a-Ta2O5-SiO2 (molar ratio 44.9:55.1) | DFT-r2SCAN (remark: a learned potential made the glass) | static dielectric constant: 11.1